Calculated properties

## Ga3La2Pt5 in No. 72
r2SCAN results
interband ε2 (3 eV): 12
interband ε2 (5 eV): 7.8

## PdSi3Sr2 in No. 191
r2SCAN results
interband ε2 (3 eV): 13
interband ε2 (5 eV): 5.7

## ordered Zr0.5Ti0.5N in No. 166
r2SCAN results
interband ε2 (3 eV): 1.8
interband ε2 (5 eV): 5.9

## BaBi2Sn4 in No. 12
r2SCAN+rVV10 results
interband ε2 (3 eV): 15
interband ε2 (5 eV): 3.9